First-principles data

Al2O3 on Ga-terminated GaAs(001), O atom (bonded to 1 Al at 1.78 Å and 2 Ga at 1.85 to 2.26 Å; 2.3 Å from the defect's centre; 0.2 Å into the amorphous Al2O3 from the interface) at a Ga dangling bond (backed by two As and one O) (charge -1; 0.2 Å into the GaAs from the interface) in a stack | hybrid DFT (HSE06) (remark: one small model of the interface; includes a wider rearrangement of the stack) | oxygen partial atomic charge (IAO scheme, ground state): -0.81 e
amorphous Al2O3 on amorphous In3GaZn2O8, O atom (bonded to 1 H at 0.99 Å, 1 Al at 1.75 Å and 1 In at 2.17 Å; bonded to the added H; 0.7 Å into the amorphous In3GaZn2O8 from the interface) at an O vacancy with added H (charge +3; 1.2 Å into the amorphous In3GaZn2O8 from the interface) in a stack | hybrid DFT (HSE06) (remark: one small model of the interface; includes a wider rearrangement of the stack; atoms move off their sites; the passivant doesn't stay bonded at the defect) | oxygen partial atomic charge (IAO scheme, ground state): -0.78 e
amorphous Al2O3/amorphous InGaZn4O7 heterostructure, O atom (bonded to 1 N at 1.54 Å and 2 Al at 1.77 to 1.84 Å; bonded to the added N; 5.1 Å into the amorphous Al2O3 from the interface) at an O vacancy with added N (charge +1; 5.3 Å into the amorphous Al2O3 from the interface) in a stack | hybrid DFT (HSE06) (remark: one small model of the interface) | oxygen partial atomic charge (IAO scheme, ground state): -0.57 e
(0001) GaN capped with HfO2, O atom (bonded to 3 Hf at 2.05 to 2.14 Å; 3.0 Å from the defect's centre; 1.5 Å into the amorphous HfO2 from the interface at the N face (000-1) of GaN) at an N dangling bond (backed by three Ga) (charge -1; 1.1 Å into the GaN from the interface at the N face (000-1) of GaN) in a stack | hybrid DFT (HSE06) (remark: one small model of the interface) | oxygen partial atomic charge (IAO scheme, ground state): -0.77 e
SiO2-on-silicon system with (001) substrate orientation, O atom (bonded to 2 Si at 1.63 Å with an angle of 129°; 2.8 Å from the defect's centre; 2.1 Å into the amorphous SiO2 from the interface) at an O dangling bond (backed by one Si) with added OH (charge 0; 3.0 Å into the amorphous SiO2 from the interface) in a stack | hybrid DFT (HSE06) (remark: one small model of the interface) | oxygen partial atomic charge (IAO scheme, ground state): -0.91 e
GaN capped with SiO2 on its polar surfaces, O atom (bonded to 2 Si at 1.59 to 1.60 Å with an angle of 154°; 4.3 Å from the defect's centre; 1.4 Å into the amorphous SiO2 from the interface at the N face (000-1) of GaN) at an O vacancy (charge 0; 1.3 Å into the amorphous SiO2 from the interface at the N face (000-1) of GaN) in a stack | hybrid DFT (HSE06) (remark: one small model of the interface) | oxygen partial atomic charge (IAO scheme, ground state): -0.91 e
amorphous ZrO2 on amorphous Al2O3, O atom (bonded to 2 Zr at 1.92 to 1.93 Å with an angle of 151°; 2.9 Å from the defect's centre; 2.9 Å into the amorphous ZrO2 from the interface) at an O vacancy (charge 0; 5.7 Å into the amorphous ZrO2 from the interface) in a stack | hybrid DFT (HSE06) (remark: one small model of the interface; includes a wider rearrangement of the stack) | oxygen partial atomic charge (IAO scheme, ground state): -0.71 e
Si(001)-supported HfO2/SiO2 containing La dopants, O atom (bonded to 1 Si at 1.59 Å and 1 La at 2.25 Å with an angle of 143°; 3.7 Å from the defect's centre; 0.6 Å into the amorphous SiO2 from the SiO2/HfO2 interface nearest the channel's upper face) at an O vacancy with added H (charge +1; at the SiO2/HfO2 interface nearest the channel's upper face) in a stack | hybrid DFT (HSE06) (remark: one small model of the interface; includes a wider rearrangement of the stack; atoms move off their sites) | oxygen partial atomic charge (IAO scheme, ground state): -0.87 e
amorphous Al2O3 on amorphous SiO2, O atom (bonded to 3 Al at 1.75 to 1.82 Å; 3.5 Å from the defect's centre; 3.4 Å into the amorphous Al2O3 from the interface) at an O vacancy with added 2 H (charge +2; 0.4 Å into the amorphous Al2O3 from the interface) in a stack | hybrid DFT (HSE06) (remark: one small model of the interface; includes a wider rearrangement of the stack) | oxygen partial atomic charge (IAO scheme, ground state): -0.90 e
amorphous Al2O3/amorphous InGa3Zn2O8 heterostructure, added O atom (bonded to 1 O at 1.47 Å, 1 Al at 1.89 Å and 1 Ga at 2.13 Å; 0.9 Å into the amorphous InGa3Zn2O8 from the interface) at interstitial O (charge 0; 0.9 Å into the amorphous InGa3Zn2O8 from the interface) in a stack | hybrid DFT (HSE06) (remark: one small model of the interface) | oxygen partial atomic charge (IAO scheme, ground state): -0.44 e
HfO2-on-silicon system with (001) substrate orientation, O atom (bonded to 1 Si at 1.64 Å and 1 Hf at 2.02 Å with an angle of 140°; 4.0 Å from the defect's centre; 0.8 Å into the amorphous HfO2 from the interface) at a Si dangling bond (backed by three Si) with N in place of the Si (charge 0; 1.2 Å into the Si from the interface) in a stack | hybrid DFT (HSE06) (remark: one small model of the interface) | oxygen partial atomic charge (IAO scheme, ground state): -0.86 e
amorphous HfO2/amorphous Al2O3 heterostructure, O atom (bonded to 1 Al at 1.95 Å and 3 Hf at 2.15 to 2.25 Å; 4.5 Å from the defect's centre; 1.2 Å into the amorphous HfO2 from the interface) at interstitial H (charge -1; 3.5 Å into the amorphous HfO2 from the interface) in a stack | hybrid DFT (HSE06) (remark: one small model of the interface; includes a wider rearrangement of the stack) | oxygen partial atomic charge (IAO scheme, ground state): -0.82 e
orthorhombic-phase (100) Hf0.5Zr0.5O2 on top of a-SiO2, O atom (bonded to 3 Si at 1.80 to 1.86 Å; 4.7 Å from the defect's centre; 4.7 Å into the amorphous SiO2 from the other interface) at an O vacancy (charge +2; 4.6 Å into the amorphous SiO2 from the interface) in a stack | hybrid DFT (HSE06) (remark: one small model of the interface; the alloy is an ordered stand-in; atoms move off their sites) | oxygen partial atomic charge (IAO scheme, ground state): -0.84 e
Hf0.5Zr0.5O2/SiO2 on Si(001), O atom (bonded to 1 Si at 1.61 Å and 1 Zr at 1.97 Å with an angle of 125°; 5.1 Å from the defect's centre; 2.2 Å into the amorphous SiO2 from the SiO2/Hf0.5Zr0.5O2 interface nearest the channel's lower face) at interstitial H (charge -1; 1.8 Å into the amorphous SiO2 from the SiO2/Hf0.5Zr0.5O2 interface nearest the channel's lower face) in a stack | hybrid DFT (HSE06) (remark: one small model of the interface) | oxygen partial atomic charge (IAO scheme, ground state): -0.86 e
Al2O3 on Si(001), O atom (bonded to 1 Si at 1.58 Å and 1 Al at 1.77 Å with an angle of 148°; 3.0 Å from the defect's centre; 0.2 Å into the amorphous Al2O3 from the interface) at a Si dangling bond (backed by two Si and one O) with P in place of the Si (charge -2; 0.5 Å into the Si from the interface) in a stack | hybrid DFT (HSE06) (remark: one small model of the interface; includes a wider rearrangement of the stack; the defect has rebonded away from its first site) | oxygen partial atomic charge (IAO scheme, ground state): -0.94 e
nitrided SiO2 film on the polar 4H-SiC surfaces, O atom (bonded to 3 Si at 1.75 to 1.76 Å; 4.2 Å from the defect's centre; 3.1 Å into the amorphous SiO2 from the interface at the Si face (0001) of 4H-SiC) at an O vacancy (charge +1; spin moment 1 μB; 5.4 Å into the amorphous SiO2 from the interface at the C face (000-1) of 4H-SiC) in a stack | hybrid DFT (HSE06) (remark: one small model of the interface; the carrier is trapped on other atoms nearby) | oxygen partial atomic charge (IAO scheme, ground state): -0.87 e